compound; symmetry; method; result
monoclinic Rb2SnCl4F2; #12; r2SCAN+rVV10; average volume per atom 24.3 Å^3/atom
monoclinic MgFe4(PO4)4; #6; r2SCAN+U; "energy separation to the next valence band of the same spin 0.78 eV; energy offset to the valence-band maximum of the other spin channel 1.07 eV"